Calculated properties

MoNb2ZrGe4 [R-3m, no. 166]
functional: r2SCAN
density of states within about 0.2 eV of the Fermi level: 0.871 states/eV per atom

TaHfCrC3 [Imm2, no. 44]
functional: SevenNet-0 (machine-learned potential)
energy of formation: -0.4 eV per atom

Co8Nb3Sc [R3m, no. 160], constrained to the ScZr3Co8 lattice
functional: HSE06
computed band gap: 0.0 eV

Pd6NiAg [P4/mmm], +0.5% uniaxial strain along [001]
functional: vdW-DF2
computed band gap: 0.0 eV

SrGe2I6 [C2/m, no. 12]
functional: r2SCAN
mean electron mass: 0.48 electron masses

HgCu2SiSe4 [I-42m, no. 121]
functional: HSE06
computed smallest direct gap: 1.030 eV
hole mass (harmonic mean over directions): 0.353 m_e

LaGeTeO6 [P312, no. 149]
functional: WC
remark: doubtful: it includes the strain energy of another functional's geometry
energy of formation: -2.0 eV per atom

VTiHf2O8 [Pmm2, no. 25], at 3 GPa
functional: r2SCAN
longest distance from Hf to its first shell of neighbours: 2.180 Å
change in volume: -1.608 %

FeTaSb [P6_3mc, no. 186], constrained to the ZrFeSb lattice
functional: PBEsol+DMFT
largest lasting moment of a d shell in the paramagnet: 0.149 μB
largest instantaneous moment of a d shell: 1.745 μB

Mo2Ta3CN4 [P3m1, no. 156]
functional: HSE06
bulk modulus: 375 GPa

HgCoCd2Te4 [Pmm2, no. 25]
functional: MACE-MPA-0 (machine-learned potential)
shear modulus (Hill average): 14.40 GPa
Young's modulus (Hill average): 38.37 GPa
highest zone-centre vibration of the computed cell: 178.6 cm⁻¹
Poisson's ratio (Hill average): 0.333
longitudinal speed of sound in a polycrystal: 3.055 km/s
transverse speed of sound in a polycrystal: 1.530 km/s

Th4N2Sb2SO [C222, no. 21]
functional: PBEsol
energy of formation: -1.8 eV per atom